Task: estimate the PBEsol result for V3GaC2 [P63/mmc].
Answer: DOS near E_F (about ±0.4 eV) 0.519 states/eV per atom